Calculated properties

When Ta₃W₄Ru (#25) is calculated with HSE06, the density of states within about 0.2 eV of the Fermi level is 0.570 states/eV per atom.